DFT results

r²SCAN+rVV10 gives the ligand transfer F* + SiFCl3 → Cl* + SiF2Cl2, which hands Cl to a top Li atom (originally bonded to 5 F) on (100) surface of LiF (lateral cell area of 1.18 nm²) a r(Cl–Li) for the newly formed bond, product of 2.37 Å.